When monoclinic Y2Cu2O5 [C2/m, monoclinic] is calculated with r²SCAN, the conduction-band density-of-states effective mass is 9.7 mₑ, the effective density of states in the conduction band at 300 K is 7.6e+20 per cm³, the energy distance to the next-lowest conduction band with the same spin orientation is 0.84 eV, the effective hole mass is 1.0 mₑ, the mh* (DOS) is 3.4 mₑ and the effective density of states for holes at T = 300 K is 1.6e+20 per cm³. When triclinic C10H18CaO5 [P-1, triclinic] is calculated with r2SCAN+rVV10, the conduction-band density-of-states effective mass is 7.5 mₑ, the effective density of states in the conduction band at 300 K is 5.2e+20 per cm³, the energy separation between the two lowest conduction bands is 0.02 eV, the effective hole mass is 46 mₑ, the mh* (DOS) is 20 mₑ and the effective density of states for holes at T = 300 K is 2.3e+21 per cm³. When Cr2PaNpO8 [C2] is calculated with r2SCAN+U, the conduction-band density-of-states effective mass is 13 mₑ, the effective density of states in the conduction band at 300 K is 1.2e+21 per cm³, the energy distance to the next-lowest conduction band with the same spin orientation is 0.09 eV, the energy of the opposite-spin conduction band minimum above the CBM is 0.57 eV, the effective hole mass is 2.9 mₑ and the mh* (DOS) is 1.7 mₑ. We ran r2SCAN+rVV10 on tetragonal Li2SrGeTe4 [I-42m, tetragonal] and found that its conduction-band density-of-states effective mass is 0.30 mₑ, its effective density of states in the conduction band at 300 K is 4.1e+18 per cm³, its energy separation between the two lowest conduction bands is 2.81 eV, its effective hole mass is 0.51 mₑ, its mh* (DOS) is 0.54 mₑ and its effective density of states for holes at T = 300 K is 9.9e+18 per cm³. When Ca5CrN5 [Pbcm] is calculated with r²SCAN, the conduction-band density-of-states effective mass is 8.0 mₑ, the effective density of states in the conduction band at 300 K is 5.7e+20 per cm³, the energy distance to the next-lowest conduction band with the same spin orientation is 0.00 eV, the effective hole mass is 7.7 mₑ, the mh* (DOS) is 8.6 mₑ and the effective density of states for holes at T = 300 K is 6.3e+20 per cm³. We ran r2SCAN+U on rhombohedral MnSc2SnO6 [R3, rhombohedral] and found that its conduction-band density-of-states effective mass is 0.53 mₑ, its effective density of states in the conduction band at 300 K is 9.6e+18 per cm³, its energy distance to the next-lowest conduction band with the same spin orientation is 0.94 eV, its effective hole mass is 7.6 mₑ, its mh* (DOS) is 8.1 mₑ and its effective density of states for holes at T = 300 K is 5.8e+20 per cm³. We ran r2SCAN+rVV10 on monoclinic As2S5 [C2/c, monoclinic] and found that its conduction-band density-of-states effective mass is 2.7 mₑ, its effective density of states in the conduction band at 300 K is 1.1e+20 per cm³, its energy separation between the two lowest conduction bands is 0.00 eV, its effective hole mass is 1.2 mₑ, its mh* (DOS) is 3.3 mₑ and its effective density of states for holes at T = 300 K is 1.5e+20 per cm³. We ran r²SCAN on cubic NaBaYWO6 [F-43m, cubic] and found that its conduction-band density-of-states effective mass is 3.0 mₑ, its effective density of states in the conduction band at 300 K is 1.3e+20 per cm³, its energy separation between the two lowest conduction bands is 0.08 eV, its effective hole mass is 2.4 mₑ, its mh* (DOS) is 9.5 mₑ and its effective density of states for holes at T = 300 K is 7.4e+20 per cm³. When MnInTiSe3 [P21/m] is calculated with r²SCAN, the conduction-band density-of-states effective mass is 3.2 mₑ, the effective density of states in the conduction band at 300 K is 1.5e+20 per cm³, the energy distance to the next-lowest conduction band with the same spin orientation is 0.00 eV, the effective hole mass is 1.4 mₑ, the mh* (DOS) is 2.6 mₑ and the effective density of states for holes at T = 300 K is 1.1e+20 per cm³. We ran r2SCAN+rVV10 on rhombohedral Rb4Y3PuSe8 [R-3m, rhombohedral] and found that its conduction-band density-of-states effective mass is 7.0 mₑ, its effective density of states in the conduction band at 300 K is 4.7e+20 per cm³, its energy distance to the next-lowest conduction band with the same spin orientation is 0.02 eV, its energy of the opposite-spin conduction band minimum above the CBM is 0.55 eV, its effective hole mass is 12 mₑ and its mh* (DOS) is 3.5 mₑ. When orthorhombic CsAg2TaS4 [Ama2, orthorhombic] is calculated with r2SCAN+rVV10, the conduction-band density-of-states effective mass is 5.9 mₑ, the effective density of states in the conduction band at 300 K is 3.6e+20 per cm³, the energy separation between the two lowest conduction bands is 0.00 eV, the effective hole mass is 1.8 mₑ, the mh* (DOS) is 5.4 mₑ and the effective density of states for holes at T = 300 K is 3.2e+20 per cm³. We ran r2SCAN+rVV10 on trigonal LiPbNpBr6 [P-31c, trigonal] and found that its conduction-band density-of-states effective mass is 12 mₑ, its effective density of states in the conduction band at 300 K is 1.1e+21 per cm³, its energy distance to the next-lowest conduction band with the same spin orientation is 0.00 eV, its energy of the opposite-spin conduction band minimum above the CBM is 0.61 eV, its effective hole mass is 26 mₑ and its mh* (DOS) is 9.4 mₑ. When PaHSe2 [R3m] is calculated with r2SCAN+rVV10, the conduction-band density-of-states effective mass is 10 mₑ, the effective density of states in the conduction band at 300 K is 8.4e+20 per cm³, the energy separation between the two lowest conduction bands is 0.25 eV, the effective hole mass is 1.2 mₑ, the mh* (DOS) is 4.4 mₑ and the effective density of states for holes at T = 300 K is 2.3e+20 per cm³. We ran r2SCAN+rVV10 on tetragonal Si2H2S3 [P-42_1c, tetragonal] and found that its conduction-band density-of-states effective mass is 0.91 mₑ, its effective density of states in the conduction band at 300 K is 2.2e+19 per cm³, its energy separation between the two lowest conduction bands is 0.27 eV, its effective hole mass is 3.0 mₑ, its mh* (DOS) is 5.1 mₑ and its effective density of states for holes at T = 300 K is 2.9e+20 per cm³. We ran r²SCAN on orthorhombic SrCu2Se2 [Fddd, orthorhombic] and found that its conduction-band density-of-states effective mass is 0.15 mₑ, its effective density of states in the conduction band at 300 K is 1.5e+18 per cm³, its energy separation between the two lowest conduction bands is 0.19 eV, its effective hole mass is 0.49 mₑ, its mh* (DOS) is 0.45 mₑ and its effective density of states for holes at T = 300 K is 7.5e+18 per cm³. When orthorhombic MgAlCrS4 [Imma, orthorhombic] is calculated with r²SCAN, the conduction-band density-of-states effective mass is 1.3 mₑ, the effective density of states in the conduction band at 300 K is 3.9e+19 per cm³, the energy distance to the next-lowest conduction band with the same spin orientation is 0.00 eV, the effective hole mass is 1.4 mₑ, the mh* (DOS) is 4.7 mₑ and the effective density of states for holes at T = 300 K is 2.6e+20 per cm³. We ran r²SCAN on tetragonal Ba2CdS2F2 [P-4m2, tetragonal] and found that its conduction-band density-of-states effective mass is 0.42 mₑ, its effective density of states in the conduction band at 300 K is 6.7e+18 per cm³, its energy separation between the two lowest conduction bands is 0.86 eV, its effective hole mass is 1.7 mₑ, its mh* (DOS) is 4.8 mₑ and its effective density of states for holes at T = 300 K is 2.7e+20 per cm³. We ran r2SCAN+rVV10 on Tl2AgPSe4 [I-4] and found that its conduction-band density-of-states effective mass is 0.93 mₑ, its effective density of states in the conduction band at 300 K is 2.3e+19 per cm³, its energy separation between the two lowest conduction bands is 0.76 eV, its effective hole mass is 0.56 mₑ, its mh* (DOS) is 0.87 mₑ and its effective density of states for holes at T = 300 K is 2e+19 per cm³. We ran r²SCAN on monoclinic Rb3Ac2InO6 [C2/m, monoclinic] and found that its conduction-band density-of-states effective mass is 0.38 mₑ, its effective density of states in the conduction band at 300 K is 5.9e+18 per cm³, its energy separation between the two lowest conduction bands is 2.02 eV, its effective hole mass is 2.4 mₑ, its mh* (DOS) is 6.5 mₑ and its effective density of states for holes at T = 300 K is 4.2e+20 per cm³. We ran r²SCAN on cubic Ra2CePtO6 [Fm-3m, cubic] and found that its conduction-band density-of-states effective mass is 46 mₑ, its effective density of states in the conduction band at 300 K is 7.9e+21 per cm³, its energy separation between the two lowest conduction bands is 0.15 eV, its effective hole mass is 2.2 mₑ, its mh* (DOS) is 9.6 mₑ and its effective density of states for holes at T = 300 K is 7.4e+20 per cm³. We ran r²SCAN on monoclinic LiPdF4 [P2_1/c, monoclinic] and found that its conduction-band density-of-states effective mass is 9.0 mₑ, its effective density of states in the conduction band at 300 K is 6.7e+20 per cm³, its energy distance to the next-lowest conduction band with the same spin orientation is 0.00 eV, its effective hole mass is 19 mₑ, its mh* (DOS) is 17 mₑ and its effective density of states for holes at T = 300 K is 1.8e+21 per cm³. When monoclinic WO(PO4) [C2/c, monoclinic] is calculated with r2SCAN+U, the conduction-band density-of-states effective mass is 1.7 mₑ, the effective density of states in the conduction band at 300 K is 5.5e+19 per cm³, the energy distance to the next-lowest conduction band with the same spin orientation is 0.09 eV, the effective hole mass is 5.1 mₑ, the mh* (DOS) is 8.5 mₑ and the effective density of states for holes at T = 300 K is 6.2e+20 per cm³. We ran r2SCAN+rVV10 on KNaHgTe2 [I-4m2] and found that its conduction-band density-of-states effective mass is 0.12 mₑ, its effective density of states in the conduction band at 300 K is 1.1e+18 per cm³, its energy separation between the two lowest conduction bands is 2.34 eV, its effective hole mass is 0.30 mₑ, its mh* (DOS) is 1.1 mₑ and its effective density of states for holes at T = 300 K is 2.8e+19 per cm³. When B2S3 [Cc] is calculated with r²SCAN, the conduction-band density-of-states effective mass is 1.6 mₑ, the effective density of states in the conduction band at 300 K is 5e+19 per cm³, the energy separation between the two lowest conduction bands is 0.16 eV, the effective hole mass is 1.1 mₑ, the mh* (DOS) is 2.1 mₑ and the effective density of states for holes at T = 300 K is 7.8e+19 per cm³.